At the r²SCAN+rVV10 level, a full inhibitor layer of butylphosphonic acid (bound by BuPO3H2 → PC4H10O3* + ½ H2) on bare c-TaN(100) (distorted) (lateral cell area 1.54 nm², 5.2 molecules per square nanometre) (remark: its electronic state is in doubt; r2SCAN+rVV10's magnetism here may be an artefact) shows a work function (WF) of 2.48 eV. At the RPBE//r²SCAN+rVV10 level, the reaction C8H20NSi* + H2 → SiMe2(nBu)(NMe2) + H* at a full inhibitor layer of butyl(dimethylamino)dimethylsilane (bound by SiMe2(nBu)(NMe2) → SiC8H20N* + ½ H2; 2.0 per nm²) on bare Mo(110) (1.54 nm² cell) (remark: r2SCAN+rVV10 missed its lab check on layers' densities and losses) shows a ΔE, separated reactants → adsorbed products of -0.48 eV, an overall reaction energy, separated reactants to separated products of -1.89 eV and an E<sub>des</sub> of the gaseous product of -1.41 eV. At the transition-state theory on rev-vdW-DF2//r²SCAN+rVV10 level, the reaction [C2H5O]* + Ru(tmm)(CO)3 → [C2H5O]Ru(tmm)(CO)2* + CO (Ru(tmm)(CO)3 = tricarbonyl(trimethylenemethane)ruthenium) at a full inhibitor layer of ethanol (bound by EtOH + OH* → C2H5O* + H2O; 5.7 per nm²) on wurtzite-type CoO(0001) surface with a bridging OH coverage of 5.7 nm⁻² (model of the native oxide of Co) (10 Pa gas pressure, 1.40 nm² cell) (remark: not checked against measurements; from a constrained structure, not a true saddle; the final products' energy is unknown; this method nearly closes the oxide's gap; with estimated vibrations) shows a common logarithm of the net per-site reaction rate in s⁻¹ at 150 °C, competition from other reactions ignored of -52.1, a common logarithm of the net per-site reaction rate in s⁻¹ at 250 °C, competition from other reactions ignored of -42.3 and a common logarithm of the net per-site reaction rate in s⁻¹ at 350 °C, competition from other reactions ignored of -35.6. According to transition-state theory on optB88-vdW//r²SCAN+rVV10, tris(acetylacetonato)rhodium adsorbed on clean Cu(111) surface (lateral cell area: 1.48 nm²) (remark: not checked against measurements; a lower, reacted state exists) has an Arrhenius activation energy of molecular desorption at 250 °C of 0.76 eV, a 150 °C rate constant for desorption as the intact molecule, as log10(k/s⁻¹) of 10.2, a 250 °C rate constant for desorption as the intact molecule, as log10(k/s⁻¹) of 11.9 and a 350 °C rate constant for desorption as the intact molecule, as log10(k/s⁻¹) of 13.1. According to r²SCAN+rVV10, the reaction Ru(dmpd)* + H2 → RuH(dmpd)* + H* (with that H on an atom that held the fragment) on β-Si3N4(0001) with 6.0 OH and 6.0 NH per nm², carrying the product of O-H* + Ru(dmpd)2 → O-Ru(dmpd)* + Hdmpd (lateral cell area: 1.50 nm²) (remark: not checked against measurements; the precursor's own reaction is doubtful; the slab has a lower form) has a reaction barrier from the adsorbed state of 0.78 eV, a transition-state energy relative to the separated reactants of 0.48 eV and a ΔE, separated reactants → adsorbed products of 0.02 eV. According to rev-vdW-DF2//r²SCAN+rVV10, the reaction Ru(dmbd)(CO)3 → RuC9H10O3* (in which the surface's O-H bond parts; Ru(dmbd)(CO)3 = tricarbonyl(2,3-dimethylbutadiene)ruthenium) on hydroxylated monoclinic HfO<sub>2</sub>(-111) surface with 2.3 terminal and 2.3 bridging OH groups per nm² (lateral cell area: 1.31 nm²) (remark: not checked against measurements) has a ΔE, separated reactants → adsorbed products of -0.66 eV. At the transition-state theory on rev-vdW-DF2//r²SCAN+rVV10 level, methoxo(methyl)bis(methylcyclopentadienyl)hafnium adsorbed on alpha-cristobalite SiO<sub>2</sub>(101) with 4.9 surface Si-H sites/nm² (lateral cell area: 1.63 nm²) (remark: not checked against measurements) shows a 150 °C rate constant for desorption as the intact molecule, as log10(k/s⁻¹) of 12.8. According to transition-state theory on optB88-vdW//r²SCAN+rVV10, the reaction [C4H7O]* + MoCl5 → Cl* + [C4H7O]MoCl4* at a full inhibitor layer of butanal (bound by butanal → C4H7O* + ½ H2; 6.1 per nm²), less one molecule per cell, on clean Co(0001) surface (10 Pa gas pressure, 1.47 nm² cell) (remark: not checked against measurements; from a constrained structure, not a true saddle; the adsorbed precursor is ionized, so this holds only at about one per cell; the product can fall back, so it assumes a further step that takes 1 s; the reference layer relaxed to a lower form; the top may be a constrained point on the way into the layer; with estimated vibrations) has a common logarithm of the net per-site reaction rate in s⁻¹ at 250 °C, competition from other reactions ignored of -3.0, a common logarithm of the net per-site reaction rate in s⁻¹ at 400 °C, competition from other reactions ignored of -5.4 and a common logarithm of the net per-site reaction rate in s⁻¹ at 550 °C, competition from other reactions ignored of -7.0. According to optB88-vdW//r²SCAN+rVV10, the reaction AlEt3 → AlEt2* + Et* (AlEt3 = triethylaluminium) at a full inhibitor layer of aniline (bound by aniline → C6H6N* + ½ H2; 2.7 per nm²) on clean W(110) surface (lateral cell area: 1.48 nm²) (remark: not checked against measurements) has a ΔE, separated reactants → adsorbed products of 0.72 eV. At the transition-state theory on rev-vdW-DF2//r²SCAN+rVV10 level, MoCl5 adsorbed on a full inhibitor layer of aniline (bound by aniline + OH* → C6H6N* + H2O; 4.9 per nm²), less one molecule per cell, on OH-terminated wurtzite ZnO(0001) with a bridging hydroxyl density of 5.6 nm⁻² (10 Pa gas pressure, 1.44 nm² cell) (remark: not checked against measurements; the adsorbed precursor is ionized, so this holds only at about one per cell; the polar slab has an unscreened field; with estimated vibrations) shows a log10(θ) at adsorption-desorption equilibrium for the intact molecule, 400 °C, reactions ignored of -7.4. At the r²SCAN+rVV10 level, MoCl5 adsorbed on a full inhibitor layer of (dimethylamino)dimethyl(3,3,3-trifluoropropyl)silane (bound by SiMe2(C2H4CF3)(NMe2) + H* → SiC5H10F3* + C2H7N; 1.8 per nm²), less one molecule per cell, on amorphous Al2O3 with 7.2 OH per nm² (1.11 nm² cell) (remark: not checked against measurements; one patch of a glass that a learned potential made; the slab has a lower form) shows a molecular adsorption energy (negative if bound) of -2.17 eV. According to transition-state theory on r²SCAN+rVV10, imidazole adsorbed on bare Ru(0001) (1.01 nm² cell, gas at 10 Pa) has a log10(θ) at adsorption-desorption equilibrium for the intact molecule, 250 °C, reactions ignored of 0.0. At the transition-state theory on rev-vdW-DF2//r²SCAN+rVV10 level, tricarbonyl(2,3-dimethylbutadiene)ruthenium adsorbed on OH- and H-passivated Si(100)-(2×1) with one of each on every dimer and the OH groups lined up on a single side of the row (10 Pa gas pressure, 1.18 nm² cell) (remark: not checked against measurements) shows a log10(θ) at adsorption-desorption equilibrium for the intact molecule, 250 °C, reactions ignored of -9.0. According to transition-state theory on r²SCAN+rVV10, MoCl5 adsorbed on a full inhibitor layer of (dimethylamino)trimethylsilane (bound by SiMe3(NMe2) → SiC5H14N* + ½ H2; 1.9 per nm²), less one molecule per cell, on clean Ir(111) surface (lateral cell area: 1.59 nm²) (remark: not checked against measurements; with estimated vibrations) has an Arrhenius activation energy of molecular desorption at 400 °C of 4.28 eV, a lg(A/s⁻¹) for desorption of the undissociated molecule, T = 400 °C of 19.1, a 250 °C rate constant for desorption as the intact molecule, as log10(k/s⁻¹) of -22.2, a 400 °C rate constant for desorption as the intact molecule, as log10(k/s⁻¹) of -13.0 and a 550 °C rate constant for desorption as the intact molecule, as log10(k/s⁻¹) of -7.2. According to r²SCAN+rVV10, the reaction Ru(tmm)(CO)3 → Ru(tmm)(CO)2* + CO* (Ru(tmm)(CO)3 = tricarbonyl(trimethylenemethane)ruthenium) at a full inhibitor layer of phenylphosphonic acid (bound by PhPO3H2 → PC6H6O3* + ½ H2; 4.5 per nm²) on TiN(100) (clean surface) (lateral cell area: 1.78 nm²) (remark: not checked against measurements; from a constrained structure, not a true saddle) has a transition-state energy relative to the separated reactants of 3.82 eV and a ΔE<sub>TS</sub>, inhibited minus uninhibited surface, each at its best site of 4.59 eV. At the transition-state theory on optB88-vdW//r²SCAN+rVV10 level, the reaction PH2(tBu) → PH2* + tBu* (opening one of the surface's Si-Ge bonds; PH2(tBu) = (tert-butyl)phosphine) on Si0.5Ge0.5(100)-(2×1), with one H on each dimer atom (1.22 nm² cell, gas at 10 Pa) (remark: r2SCAN+rVV10 missed its lab check on sticking probabilities; a lower path may exist; one random arrangement of the alloy; with estimated vibrations) shows a log10 of the forward rate constant from the adsorbed state (s⁻¹) at 250 °C of -7.4. According to ωB97M-V//r²SCAN+rVV10, (cyclopentadienyl)tris(dimethylamido)hafnium adsorbed on hydroxylated hexagonal La<sub>2</sub>O<sub>3</sub>(0001) (10.0 OH/nm²) (lateral cell area: 1.20 nm²) (remark: not checked against measurements; includes a rearrangement of the surface; the slab has a lower form; the surface has many forms, and lower ones may exist) has a molecular adsorption energy (negative if bound) of -1.41 eV. According to r²SCAN+rVV10, H2 adsorbed on Cu<sub>2</sub>O(100) with 5.6 bridging OH per nm² (a model of copper's native oxide), carrying the product of O-H* + WCl<sub>5</sub> → O-WCl<sub>4</sub>* + HCl (lateral cell area: 1.43 nm²) has a minimum interatomic distance between H of the adsorbed molecule and W of the substrate surface of 2.25 Å and a net Bader charge on the adsorbed molecule of 0.02 e. According to transition-state theory on r²SCAN+rVV10, MoO2Cl2 adsorbed on a full inhibitor layer of aniline (bound by aniline → C6H6N* + ½ H2; 3.4 per nm²), less one molecule per cell, on bare WC(0001), ending in W (0.88 nm² cell, gas at 10 Pa) (remark: not checked against measurements; the layer has a lower form; with estimated vibrations) has a log10(θ) at adsorption-desorption equilibrium for the intact molecule, 400 °C, reactions ignored of 0.0. According to transition-state theory on optB88-vdW//r²SCAN+rVV10, H2O adsorbed on a full inhibitor layer of butylphosphonic acid (bound by BuPO3H2 → PC4H10O3* + ½ H2; 4.8 per nm²) on clean Pt(111) surface (lateral cell area: 1.67 nm²) (remark: r2SCAN+rVV10 missed its lab check on layers' densities and losses) has a 150 °C rate constant for desorption as the intact molecule, as log10(k/s⁻¹) of 12.5.